Calculated properties

GGA-PBEsol run on Sr2Pt6Si (C2/m), +3% uniaxial strain along [100], other dimensions held finished: theoretical band gap = 0.00 eV
r²SCAN run on In2AuNi2Cu (Cmmm, orthorhombic), -3% uniaxial deformation along [001] finished: theoretical band gap = 0.00 eV